Calculated properties

Within PBEsol, Sn diffusion along the coincidence interface of Cu(111) with Ta-terminated trigonal Ta2N(0001) (matched at 13:9 surface cells, rotated by 13.9°, Ta2N strained by -1.2% and -1.2%) (remark: the same calculation in r2SCAN missed its lab check; an idealized interface) is found to have a Sn–V pair migration energy along [-101] (Cu sites) of 1.36 eV and a Sn–V pair migration energy along [1-21] (Cu sites) of 1.36 eV.
The reaction O-H* + Ti(NEtMe)4 → O-Ti(NEtMe)3* + HNEtMe (first ligand exchange) on α-cristobalite SiO2(101) surface with 4.9 single silanol groups/nm² (computational cell spanning 1.63 nm^2) was studied in r2SCAN+rVV10 (remark: this method missed its lab check on barriers; a higher saddle may lie on the way; the saddle covers only a later part of the step; the saddle covers only part of the step), where its activation barrier for the reverse reaction, starting from the adsorbed products equals 0.63 eV.